Computed values

ZnCdP₂O₇ [C2]
functional: DFT-r2SCAN
remark: doubtful: it includes the strain energy of another functional's geometry
energy of mixing from Zn2P2O7 and Cd2P2O7 in the C2/m structure: 2.873 meV/atom